DFT results

crystal  symmetry  method  enthalpy of formation [eV/atom]
triclinic C4H6F4Li2N2O11S4  P-1  r²SCAN+rVV10  -1.10
tetragonal SrPdPtGa2  P4/nmm  r2SCAN meta-GGA  -0.81
alpha-KYbW2O8  -  r2SCAN meta-GGA  -2.67
Ra2LaAmO6  I4/m  r2SCAN meta-GGA  -3.07
SrMg7Ag5  Imm2  r2SCAN meta-GGA  -0.16
monoclinic Ba2NpF8  C2/m  r2SCAN meta-GGA  -4.14
trigonal CuNb2CS2  P3m1  r2SCAN meta-GGA  -0.85
orthorhombic ordered YAs0.25P0.75  Cmmm  r2SCAN meta-GGA  -1.85